Calculated properties

HSE06 run on interstitial H atom close to the interface of HfO₂/SiO₂ with Si₀.₅Ge₀.₅(001) pseudomorphically strained to Si, 0.3 Å into the Si0.5Ge0.5 from interface 1, the upper (001) face of Si0.5Ge0.5 against SiO2, bonded to 1 Ge + 1 Si at charge +1, bonded to 1 Si at charge -1 (remark: one site in one model; a metastable level; a lower state of another sort isn't counted; this method missed its lab check; includes rebonding) finished: vertical level above valence band of Si0.5Ge0.5 (charge +1 to 0) = 0.82 eV, relaxation energy after the vertical transition (charge +1 to 0) = 0.39 eV, vertical level above valence band of Si0.5Ge0.5 (charge 0 to +1) = 0.01 eV, relaxation energy after the vertical transition (charge 0 to +1) = 0.42 eV, mass-weighted displacement ΔQ between the charge states (+1/0) = 4.1 amu^½ Å